DFT results

r2SCAN run on W solute atom in the Σ7 (321)/[-111] symmetric tilt GB in face-centred cubic Cu, Cu substitutional site, 3.4 Å off the boundary plane, 1 solute/0.96 nm² (remark: this method missed its lab check) finished: segregation energy from a substitutional site in bulk Cu (negative if bound) = -0.32 eV
RPBE run on Ni at the coincidence interface of Cu(001) with TiN(001), one solute atom per 0.83 nm², matched at 13:9 surface cells, rotated by 33.7°, TiN strained by 1.5% and 1.5% (remark: not checked against measurements; an idealized interface, with no sites tried inside the TiN) finished: segregation energy from a substitutional site in bulk Cu (negative if bound) (most stable site) = -0.34 eV
r2SCAN run on F segregated to the coincidence interface between Cu(111) and Ti(0001), solute on the most open Cu site, interfacial coverage 1 atom / 0.66 nm², surface cells matched 4:3, rotation 30°, Ti strained -0.6% and -0.6% (remark: not checked against measurements; an idealized interface, with no sites tried inside the Ti) finished: segregation energy from a substitutional site in bulk Cu (negative if bound) = -0.94 eV
r2SCAN run on La at the Cu(111)/β-Si3N4(0001) coincidence interface, solute at the most open of the Cu sites, 0.50 nm² of interface per solute, matching 9:1 surface unit cells, rotated 0°, Si3N4 at -0.3% and -0.3% strain (remark: not checked against measurements; an idealized interface, with no sites tried inside the Si3N4; the solute relaxes over 1 Å off that site) finished: segregation energy from a substitutional site in bulk Cu (negative if bound) = -2.84 eV